Simulation summary

[DFT-PBEsol] MoTaCN [P-3m1]: bulk modulus = 343 GPa
[DFT-r2SCAN] OsSe2 [Pa-3]: bulk modulus = 174 GPa
[DFT-HSE06] Ga7Zr [Fm-3m]: bulk modulus = 77 GPa
[DFT (LDA)] SrCa2F6 [P-31m]: bulk modulus = 60 GPa